Simulation summary

According to MS1, a (010) thin film of Ni5 Si1 (~11 Å thick, outermost Ni replaced by Pt) (remark: doubtful) has a work function φ of 5.15 eV.
At the r2SCAN level, the Co1 Fe3 Mn3 (11-20) surface [R3m, #160] (3.6 Å thick film) (remark: not the ground state; doubtful) shows a work function φ of 3.71 eV.
At the optB88-vdW level, the (0001) surface of CaIrO3 [R-3] (14.5 Å film) shows a work function φ of 4.73 eV.
At the r2SCAN+D4 level, the (100) surface of SrSiAs2O8 [C2/m] (7.9 Å film) shows a work function φ of 7.53 eV.
According to r2SCAN, the Cu2 In5 Sr1 (001) surface [C2/m, #12] (8.1 Å thick film) has a work function φ of 4.17 eV.
At the r2SCAN level, a (100) film of LaTi2Ga4 (about 14 Å thick (on the ordered crystal's own axes), with Zn for the outermost Ga) shows a work function φ of 4.37 eV.
According to r2SCAN, a (110) film of LaPt (about 13 Å thick, with Sm for the outermost La) has a work function φ of 3.16 eV.
According to r2SCAN+D3(BJ)-ATM, the C1 N2 O3 Ti6 (100) surface [C2/m, #12] (19.1 Å thick film) has a work function φ of 2.17 eV.
According to WC, the Al6 Ti1 (100) surface [C2/m, #12] (9.5 Å thick film) has a work function φ of 3.74 eV.
According to PBEsol+D3(BJ)-ATM, a (001) thin film of Pt2 Ta1 (~8 Å thick ({11-20} of the parent hexagonal lattice), outermost Ta replaced by Al) has a work function φ of 4.63 eV.
At the TM level, the Al1 Cu1 Ge1 (110) surface [F-43m, #216] (4.1 Å thick film) (remark: doubtful) shows a work function φ of 4.46 eV.
According to r2SCAN+SOC, the Al3 Nb2 Zn1 (10-10) surface [P6<sub>3</sub>/mmc, #194] (13.3 Å thick film) has a work function φ of 4.21 eV.
At the AM05 level, the Hf1 In2 (010) surface [Cmmm, #65] (6.7 Å thick film) shows a work function φ of 3.77 eV.
According to PBEsol, the Co2 Nb1 Ni1 (0001) surface [R-3m, #166] (12.3 Å thick film) has a work function φ of 4.98 eV.
According to LDA, a (010) thin film of Cu5 Sb1 (~8 Å thick, outermost Sb replaced by Bi) has a work function φ of 4.50 eV.
According to r2SCAN, the La5 P1 Se4 (001) surface [I4/mmm, #139] (15.0 Å thick film) has a work function φ of 2.17 eV.
At the HSE06 level, a (110) film of Ta3W (about 9 Å thick, with Mo for the outermost W) shows a work function φ of 4.80 eV.
At the SG4 level, a (110) film of MoPtPd (about 11 Å thick (on the ordered crystal's own axes)) shows a work function φ of 5.06 eV.
According to HISS, the Cu4 Ga4 Sr1 (100) surface [I4/m, #87] (8.3 Å thick film) has a work function φ of 4.14 eV.
At the HSE06 level, the (110) surface of YScCu [I4mm] (9.4 Å film) shows a work function φ of 2.99 eV.
At the PBEsol level, the Au1 O1 (110) surface [P2<sub>1</sub>/c, #14] (10.9 Å thick film) shows a work function φ of 6.34 eV.
At the PBEsol level, the (11-20) surface of K6AsBi [P-6m2] (14.9 Å film) (remark: doubtful) shows a work function φ of 2.70 eV.
According to PBEsol, the Mg5 Pd6 Sn1 (001) surface [P2/m, #10] (13.2 Å thick film) has a work function φ of 4.20 eV.
According to HSE06, the (100) surface of Co3Ni8 [C2/m] (7.5 Å film) (remark: doubtful) has a work function φ of 4.03 eV.
At the PBEsol level, the Ag2 Ga1 Zn8 (001) surface [C2/m, #12] (6.3 Å thick film) (remark: doubtful: the k-mesh, or the interpolation on it, may be too coarse) shows a work function φ of 4.42 eV.
At the r2SCAN level, the Ge2 Ir1 Pd1 (010) surface [Pmn2<sub>1</sub>, #31] (11.1 Å thick film) shows a work function φ of 4.68 eV.
According to LDA, the (110) surface of Fe2Ir [C2/m] (10.5 Å film) has a work function φ of 4.30 eV.
At the r2SCAN level, the Co1 Si2 Ta2 (100) surface [C2/m, #12] (16.8 Å thick film) shows a work function φ of 4.33 eV.
At the MS-B86bl level, a (100) thin film of Cr1 Na3 O4 (approximately 10 Å thick, indexed in the unit cell of the ordered structure) shows a work function φ of 2.95 eV.
According to PBEsol+SOC, the Ag1 As2 Ce1 (100) surface [P4/nmm, #129] (6.1 Å thick film) has a work function φ of 3.94 eV.
At the r2SCAN+SOC level, the C1 N3 Nb3 Ti1 (11-20) surface [R3m, #160] (7.7 Å thick film) shows a work function φ of 3.50 eV.
According to PBEsol, the Au4 Cu1 (110) surface [I4/mmm, #139] (8.1 Å thick film) has a work function φ of 5.11 eV.